PBEsol ΔSCF on r2SCAN+rVV10 geometries run on amorphous SiO₂ after drying, with 1.4 free OH/nm² and exposed, strained Si centers, O atom (in C2H5O; bonded to C, and to Si of the surface) of reacted Si(OEt)4 (split into C6H15O3Si (on O) and C2H5O (on Si)), at a coverage of 0.69/nm² (remark: its lab check passed, but had no case like this; one small patch, and a learned potential made the glass; the surface is metastable, as it has a lower form; other products may be lower) finished: oxygen 1s ionisation energy referred to the adsorbate-free surface's vacuum level after calibration against a single measured line = 537.89 eV, ΔEB(O 1s) relative to the substrate line = -0.28 eV
HSE06 ΔSCF on r2SCAN+rVV10 geometries run on bare α-Al2O3(0001), O atom (bonded to H and C, and to Al of the surface) of intact adsorbed MeOH, coverage 0.73 per nm² finished: oxygen 1s ionisation energy referred to the adsorbate-free surface's vacuum level after calibration against a single measured line = 540.32 eV, ΔEB(O 1s) relative to the substrate line = 5.08 eV
r2SCAN ΔSCF on r2SCAN+rVV10 geometries run on hydroxylated m-HfO₂(1̄11) with terminal and bridging OH coverages of 2.3 and 2.3 nm⁻², surface O atom (bonded to 3 Hf, and to Hf of the adsorbate; 1.3 Å below the adsorbate-free surface's top heavy atom) beside the adsorbed product of the step O-Hf(NMe2)3* + H2O → O-Hf(NMe2)2(OH)* + HNMe2 (earlier: Hf(NMe2)4 binds at O-H and loses NMe2 as HNMe2), at a coverage of 0.76/nm² (remark: its lab check passed, but had no case like this; the product may have lower forms) finished: oxygen 1s ionisation energy referred to the adsorbate-free surface's vacuum level after calibration against a single measured line = 535.25 eV, ΔEB(O 1s) relative to the substrate line = 0.04 eV, initial-state part of BE(O 1s) − BE(substrate O 1s) = -0.03 eV, final-state contribution to the O 1s core-level shift relative to the substrate peak = 0.07 eV